Calculated properties

crystal; space group; method; average distance from Hf to its 6 nearest neighbors [Å]
Hf₆CN₅; C2/m; r²SCAN; 2.267